Computed values

| Compound | Space group | System | Theory | Theoretical band gap [eV] |
|---|---|---|---|---|
| Ra (radium) | - | (110)-oriented slab, ~11 Å thick, outermost Ra replaced by Mo | LDA | 0.00 |
| Cu1 Sb1 Sr1 (11-20) | P6_3/mmc | 4.5 Å thin film | PBE | 1.09 |